Computed values

Within r2SCAN+rVV10, a slab of Pca2_1 Hf0.5Zr0.5O2(111) in contact on both sides with the (111) surface of short-circuited platinum electrodes (6 cation planes thick, ordered alloy, fcc Pt strained to fit the film, abrupt single-domain model, polarization counted from cubic fluorite, with 1 O added for each outermost cation at its top interface, polarized toward the top interface) (remark: not checked against measurements; an electrode reconstructed) is found to have an internal electric field along the film normal (positive along the polarization) of 5.1 MV/cm. a slab of Pca2_1 Hf0.5Zr0.5O2(111) in contact on both sides with the (111) surface of short-circuited rhodium electrodes (6 cation planes thick, ordered alloy, fcc Rh strained to fit the film, abrupt single-domain model, polarization counted from cubic fluorite, with 1/2 N added for each outermost cation at its top interface, polarized toward the top interface) was studied in TASK on r2SCAN+rVV10 geometries (remark: not checked against measurements), where its internal electric field along the film normal (positive along the polarization) equals 1.7 MV/cm. the short-circuited W(110)/Pca2_1-Hf0.5Zr0.5O2(001)/W(110) heterostructure (8 cation planes thick, ordered alloy, bcc W strained to fit the film, abrupt single-domain model, polarization counted from cubic fluorite, with Ti in place of all the outermost cations at its top interface, polarized toward the top interface) was studied in PBEsol on r2SCAN+rVV10 geometries (remark: not checked against measurements), where its internal electric field along the film normal (positive along the polarization) equals 3.0 MV/cm. Within LDA on r2SCAN+rVV10 geometries, a wurtzite Al0.67Sc0.33N(0001) capacitor with short-circuited Mo(110) electrodes (8 cation planes thick, ordered alloy with zigzag chains of the rarer cation, bcc Mo strained to fit the film, abrupt single-domain model, with Ru in place of the metal of the electrode's first plane at its top interface, polarized toward the top interface) (remark: not checked against measurements; an electrode reconstructed) is found to have an internal electric field along the film normal (positive along the polarization) of 1.4 MV/cm. Within RPBE on r2SCAN+rVV10 geometries, the short-circuited Mo(110)/Pca2_1-Hf0.5Zr0.5O2(001)/Mo(110) heterostructure (8 cation planes thick, ordered alloy, bcc Mo strained to fit the film, abrupt single-domain model, polarization counted from cubic fluorite, with Hf in place of all the outermost cations at its top interface, polarized toward the top interface) (remark: not checked against measurements) is found to have an internal electric field along the film normal (positive along the polarization) of -0.2 MV/cm.